Calculated properties

crystal	space group	system	method	remark	result
InGaZnO4 (IGZO)	P2/m	complex of a vacant In site and Ga-site Al, Ga and Zn ordered in rows, charge -3, on the In site with 6 O at 2.15 to 2.21 Å, atom: In with 6 O at 2.06 to 2.34 Å, 3.2 Å from the defect	PBEsol ΔSCF on r2SCAN geometries	such values missed their lab check, which had only other elements	core-level In 3d binding-energy shift (relative to the same site in the perfect crystal) -1.16 eV; core-level In 3d binding-energy shift (relative to the mean over In's sites in the perfect crystal) -1.18 eV
a-InZnO (In:Zn = 1:1)	-	In atom (with a share of the trapped electrons; neighbours O at 2.10, 2.27 and 2.35 Å; H at 2.28 Å; nearest metal In at 2.92 Å; 1.86 Å from the defect) at an O vacancy holding one H (charge -1; as H on metal; the missing O was bonded to 4 In; nearest metals In at 1.9 Å, In at 2.1 Å, In at 2.3 Å, In at 2.6 Å and Zn at 3.1 Å)	r2SCAN ΔSCF	not checked against measurements; a learned potential made the glass; it may ionize in a larger cell; metals trap two of the electrons, and in HSE06 such forms are almost never as stable as charge +1; without the cell's charged background, about 0.2 eV higher per unit of positive charge	core-level In 3d binding-energy shift (relative to its element's mean in the defect-free film) -0.34 eV
amorphous In-Ga-Zn-O (In:Ga:Zn = 10:1:1)	-	In atom (neighbours O at 2.10, 2.11, 2.11 and 2.22 Å; H at 1.97 Å; nearest metal In at 3.24 Å; 1.97 Å from the defect) at an O vacancy holding one H (charge -1; as H on metal; the missing O was bonded to 3 In; nearest metals In at 2.1 Å, In at 2.2 Å, In at 2.4 Å, Ga at 2.9 Å and In at 3.5 Å)	LAK ΔSCF on r2SCAN geometries	not checked against measurements; a learned potential made the glass; it may ionize in a larger cell; metals trap two of the electrons, and in HSE06 such forms are almost never as stable as charge +1; includes a lasting rearrangement of the glass; without the cell's charged background, about 0.2 eV higher per unit of positive charge	core-level In 3d binding-energy shift (relative to its element's mean in the defect-free film) 0.06 eV
a-InGaO (In:Ga = 2:1)	-	nearest metal to an H on metal at an O vacancy holding one H (charge +1)	r2SCAN ΔSCF	not checked against measurements; a learned potential made the glass; without the cell's charged background, about 0.2 eV higher per unit of positive charge; some sites include a lasting rearrangement of the glass	core-level In 3d binding-energy shift (relative to its element's mean in the defect-free film, mean over 4 sites where that is In) 0.08 eV; core-level In 3d binding-energy shift (relative to its element's mean in the defect-free film, lowest of 4 sites where that is In) -0.30 eV; core-level In 3d binding-energy shift (relative to its element's mean in the defect-free film, highest of 4 sites where that is In) 0.44 eV
amorphous In-Ga-Zn oxide (In:Ga:Zn = 5:1:6)	-	In atom (neighbours O at 2.09, 2.10, 2.13, 2.19 and 2.20 Å; nearest metal In at 3.00 Å), defect-free, quenched sample 1	r2SCAN ΔSCF	not checked against measurements; a learned potential made the glass	core-level In 3d binding-energy shift (relative to its element's mean in the defect-free film) 0.16 eV
amorphous In-Ga-Zn-O (In:Ga:Zn = 4:2:3)	-	In atom (neighbours O at 2.05, 2.16, 2.16, 2.21 and 2.38 Å; nearest metal Zn at 3.19 Å; 2.38 Å from the defect) at an O vacancy (charge +2; the missing O was bonded to 3 In and 1 Ga; nearest metals In at 2.0 Å, In at 2.4 Å, In at 2.7 Å, Ga at 2.9 Å and In at 3.2 Å)	HSE06 ΔSCF on r2SCAN geometries	not checked against measurements; a learned potential made the glass; without the cell's charged background, about 0.2 eV higher per unit of positive charge	core-level In 3d binding-energy shift (relative to its element's mean in the defect-free film) 0.54 eV
a-InGaO (In:Ga = 1:1)	-	In atom (neighbours O at 2.03, 2.07, 2.09, 2.16 and 2.25 Å; nearest metal In at 3.15 Å; 2.83 Å from the defect) at interstitial H (charge +1; as a hydroxyl; nearest metals In at 2.6 Å, Ga at 2.8 Å, In at 2.8 Å, Ga at 3.0 Å and Ga at 3.0 Å)	LAK ΔSCF on r2SCAN geometries	not checked against measurements; a learned potential made the glass; without the cell's charged background, about 0.2 eV higher per unit of positive charge	core-level In 3d binding-energy shift (relative to its element's mean in the defect-free film) 0.42 eV